First-principles data

According to LAK ΔSCF on r2SCAN geometries, a Ga atom (with a share of the trapped electrons; neighbours O at 1.88, 1.92 and 2.06 Å; nearest metal Ga at 2.54 Å; 1.38 Å from the defect) at an O vacancy holding one H (charge -1; as H on metal; the missing O was bonded to 3 Ga; nearest metals Ga at 1.4 Å, Ga at 1.5 Å, Ga at 2.6 Å, Ga at 2.8 Å and Ga at 3.4 Å) in amorphous Ga2O3 (remark: not checked against measurements; a learned potential made the glass; the structure isn't a minimum in HSE06; metals trap two of the electrons; without the cell's charged background, about 0.2 eV higher per unit of positive charge) has a Ga 2p XPS binding energy shift vs. the mean over Ga atoms in the defect-free film of -0.39 eV.

According to HSE06 ΔSCF on r2SCAN geometries, a Ga atom (neighbours O at 1.86, 1.88, 2.00 and 2.01 Å; H at 1.90 Å; nearest metal In at 3.17 Å; 1.9 Å from the defect) at an O vacancy holding one H (charge +1; as H on metal; the missing O was bonded to 2 In and 1 Ga; nearest metals Ga at 2.0 Å, In at 2.1 Å, In at 2.2 Å, In at 3.4 Å and In at 3.6 Å) in amorphous In-Ga-O with In:Ga = 2:1 (remark: not checked against measurements; a learned potential made the glass; includes a lasting rearrangement of the glass; without the cell's charged background, about 0.2 eV higher per unit of positive charge) has a Ga 2p XPS binding energy shift vs. the mean over Ga atoms in the defect-free film of 0.48 eV.

At the r2SCAN ΔSCF level, a Ga atom (neighbours O at 1.80, 1.84, 1.90 and 2.11 Å; nearest metal Ga at 2.96 Å; 1.79 Å from the defect) at an O vacancy (charge +2; the missing O was bonded to 3 Ga; nearest metals Ga at 1.8 Å, Ga at 1.9 Å, Ga at 3.3 Å, Ga at 3.5 Å and Ga at 3.6 Å) in amorphous In-Ga-O with In:Ga = 1:5 (remark: not checked against measurements; a learned potential made the glass; includes a lasting rearrangement of the glass; without the cell's charged background, about 0.2 eV higher per unit of positive charge) shows a Ga 2p XPS binding energy shift vs. the mean over Ga atoms in the defect-free film of 0.82 eV.